At the GGA-PBEsol level, a Mg_Zn center (site 3 of 3) in Sr5Zn6 (C2/m) (1 in 18) shows an electronic density of states near the Fermi level (within about 0.4 eV) of 0.831 states/eV per atom. At the HISS level, Fe3Co5 (I4/mmm) shows an electronic density of states near the Fermi level (within about 0.4 eV) of 0.226 states/eV per atom, a spin polarization near EF of -10.60 % and a largest local magnetic moment (spin contribution) of 3.360 μB. According to GGA-PBEsol, a Mn_Cu center in CuGaTi2O6 (R3) (1 in 4) has a M_tot per cell of 4 μB and a largest local magnetic moment (spin contribution) of 4.226 μB. At the r2SCAN+D3(BJ) level, YSeF (P2_1/m) shows a theoretical largest gap near EF of 2.567 eV and a theoretical E_LUMO − E_HOMO of 2.567 eV. At the r2SCAN+rVV10 level, F substituting for O in La5Si3O (P63/mcm) (1 in 4) shows an electronic density of states near the Fermi level (within about 0.4 eV) of 0.583 states/eV per atom. According to GGA-PBEsol, a Si_P center (site 5 of 5) in In8P5As3 (P3m1) (1 in 15) has a ΔE_sub of 1.53 eV. At the GGA-PBEsol level, Ta2RuN3 (P-62m) (remark: without LO-TO splitting) shows a highest Γ-point phonon frequency of 743 cm-1. According to PBEsol+D3(BJ), an Ag_Ca center in Ca2Al2O5 (Ima2) (1 in 8) has a M_tot per cell of 1 μB and a largest local magnetic moment (spin contribution) of 0.359 μB. According to rev-vdW-DF2, CaHgBr2 (R-3m) has a hole effective mass (harmonic mean over directions) of 1.586 m₀. According to r2SCAN+D3(BJ), a S_Te center in tetradymite-type Sb2SeTe2 (1 in 14) has a lattice constant a of 4.180 Å, a cell parameter along the c axis of 30.49 Å, a mean distance between the dopant and its 3 nearest neighbours of 2.671 Å and a volume change per atom of -1.114 %. At the PET-OMat-S (machine-learned potential) level, Cd2SnSiAs4 (I-4) shows a C44 of 34.04 GPa, a VRH Poisson's ratio of 0.288, a longitudinal acoustic velocity (polycrystalline average) of 4.045 km s⁻¹, a speed of sound (shear waves, polycrystal) of 2.208 km s⁻¹ and a Debye temperature ΘD from the average sound velocity of 243.9 K. At the r²SCAN level, Zr2NiSi2 (C2/m) shows a shortest nearest-neighbor distance of 2.272 Å. At the GGA-PBEsol level, Sc substituting for Ca in CaTi2O4 (Cmcm) (1 in 6) shows a ΔE_sub of 0.41 eV. According to HSE06, a Mn_Ti center (site 1 of 3) in Ti4Ni3 (R-3) (1 in 16) has a ΔE_sub of -0.14 eV. At the HSE06 level, a neutral P interstitial in In6AlP5Sb2 (P1) (28-atom cell, from the pure elements) (remark: doubtful: it includes the strain energy of another functional's geometry) shows a formation energy E_f of 2.48 eV. At the BEEF-vdW level, a Pt_Pd center (site 2 of 2) in Zr8RhPd3 (P4/mmm) (1 in 12) shows an electronic density of states near the Fermi level (within about 0.4 eV) of 0.776 states/eV per atom. According to HISS, the (001) face of V10Mo (C2/m) (16.8 Å film) has a theoretical energy band gap of 0.00 eV. At the vdW-DF-C09 level, a N_i^{×} center in Au4InP10 (R3m) (30-atom cell) shows an electronic density of states near the Fermi level (within about 0.4 eV) of 0.235 states/eV per atom. According to GGA-PBEsol, Y3PAs2 (Immm) has an electronic density of states near the Fermi level (within about 0.4 eV) of 0.132 states/eV per atom. At the HSE06 level, the (100) surface of NbMo4 (I4/m) (7.1 Å film) shows a theoretical energy band gap of 0.00 eV. At the GGA-PBEsol level, TiAlIr2Co8 (P-4m2) (remark: doubtful) shows a reflectivity at 589 nm of 61.89 %, a real refractive index (589 nm) of 3.399, a 589 nm extinction coefficient of 4.041, a real refractive index (193 nm) of 1.290 and a 193 nm extinction coefficient of 2.020. At the GGA-PBEsol level, a v_Ga^{×} center (5-fold site) in Sr2Pt4NiGa3 (P-4m2) (30-atom cell) shows a mean radial shift ⟨Δr⟩ of the defect's first neighbours (negative if inward) of 0.047 Å and a maximum host-atom displacement Δr_max of 0.681 Å. According to HSE06, Hg3CdSeSTe2 (Pm) (remark: doubtful: it includes the strain energy of another functional's geometry) has a mixing energy relative to Hg3CdSe2Te2 and Hg3CdS2Te2 in the R3m structure of -0.401 meV/atom. At the HSE06 level, fluorite-type PtSn2 (remark: doubtful) shows an electronic density of states near the Fermi level (within about 0.4 eV) of 0.258 states/eV per atom. At the SevenNet-0 (machine-learned potential) level, a Si_P center (site 1 of 3) in In3P2As (P1) (1 in 12) shows a ΔE_sub of 1.03 eV. According to HSE06, BaSr3Se3Te (Immm) has a formation energy per atom of -2.15 eV/atom. According to GGA-PBEsol, a v_Au^{×} center (site 1 of 2) in Nb13Au3 (Pmmm) (32-atom cell, Nb-rich) has a formation energy E_f of 3.36 eV. At the GGA-PBEsol level, the (10-10) face of Ti3Co2Ga3 (P-62m) (11.4 Å film) shows a theoretical energy band gap of 0.00 eV. According to LDA, Ir5RhPt2Al8 (Fmmm) (remark: doubtful: it includes the strain energy of another functional's geometry) has a formation energy per atom of -0.98 eV/atom. At the r2SCAN+D3(BJ) level, the (111) surface of VRh3 (Pm-3m) (6.5 Å film) shows an E_vac − EF of 5.13 eV. According to r²SCAN, a Zn_In center (next to 1 As and 3 Sb) in In2Al4AsSb5 (P1) (1 in 4) has a theoretical largest gap near EF of 0.695 eV and a theoretical E_LUMO − E_HOMO of 0.000 eV. Measurements on LaSF (tetragonal, PbFCl type, P4/nmm) find an optical gap of 3.0 eV (diffuse reflectance). According to HSE06, LaSF (P-6m2) has a theoretical energy band gap of 2.55 eV.